{"formula": "GaB3As2BiSb", "sg": "Cm", "xc": "r²SCAN", "calculated E_g [eV]": 0.00}
{"formula": "Mg4S2SeTe", "sg": "Amm2", "xc": "HSE", "calculated E_g [eV]": 2.53}
{"formula": "PdAlO2", "sg": "P63/mmc", "case": "cell parameters taken from PdGaO2", "xc": "AM05", "calculated E_g [eV]": 0.00}
{"formula": "chalcopyrite beryllium silicon nitride", "case": "ε_biax = +1.5% in the (100) plane", "xc": "HSE", "calculated E_g [eV]": 4.78}
{"formula": "PbZnSeTe", "sg": "P3m1", "case": "cell parameters taken from CdZnSeTe", "xc": "PBEsol0+SOC", "calculated E_g [eV]": 1.05}
{"formula": "MgZn2PBr3", "sg": "Pm", "xc": "GW (G₀W₀@r2SCAN)", "calculated E_g [eV]": 3.48}
{"formula": "Cu2MnGeS2Te2", "sg": "Fmm2", "xc": "HISS", "calculated E_g [eV]": 1.33}
{"formula": "LaCu2Ga3", "sg": "P6/mmm", "xc": "r²SCAN", "calculated E_g [eV]": 0.00}